compound	system	theory	remark	result
clean β-Si3N4(0001) surface	etch step *Si + *NH2 + HCl(g) → *Si-Cl + NH3(g) (HCl turning NH2 into NH3; once the site has reacted with 2 HCl), A_cell = 1.50 nm²	r2SCAN+rVV10	the surface is metastable, as it has a lower form	length of the newly formed Si–Cl bond in the product 2.02 Å
silicon (100) surface, 2×1 dimer reconstruction, with one hydrogen atom on each dimer atom	reaction Si-H* + HfCp2Cl2 → Si-Cl* + HfH(C5H5)2Cl (HfCp2Cl2 = dichlorobis(cyclopentadienyl)hafnium), in-plane cell area 1.18 nm²	r2SCAN+rVV10	-	length of the new Si-Cl bond in the product 2.08 Å
α-cristobalite SiO2(101) with 2.4 -OSi(CH3)3 nm⁻² and 2.4 OH nm⁻²	etch step (*O)Si(CH3)3 + HCl(g) + H2O(g) → (*O)SiCl(CH3)2 + CH4(g) + H2O(g) (HCl replacing CH3, with H2O as the proton's relay), 1.63 nm² slab cell	r2SCAN+rVV10	-	length of the newly formed Si-Cl bond in the product 2.07 Å
Si0.5Ge0.5(100)-(2×1), with one Cl on each dimer atom	etch step (*Ge)(*GeCl)(*Si)SiCl + Cl(g) → (*GeCl)(*Si)SiCl2 + *Ge• (Cl• breaking the Si-Ge back bond, from the Si side), 1.22 nm² slab cell	r2SCAN+rVV10	its electronic state is in doubt; one random arrangement of the alloy	length of the newly formed Si-Cl bond in the product 2.08 Å